First-principles data

compound; system; functional; remark; ΔBE(Si 2p) vs. the interior mean of defect-free Si [eV]
model 3 of the SiO2/Si(001) interface; "Si atom (bonded to 1 O at 1.64 Å and 3 Si at 2.32 to 2.35 Å; 2.9 Å from the defect's centre; 2.4 Å into the Si from the interface) at a regular Si-Si bond with added F (charge +1; 0.6 Å into the Si from the interface) in a stack"; HSE06 ΔSCF; "atoms' shifts narrowly missed their lab check; one small model of the interface; the passivant doesn't stay bonded at the defect; the named bond stays whole, and another breaks; the frozen core made Si's shifts 12% too large in test molecules"; 0.90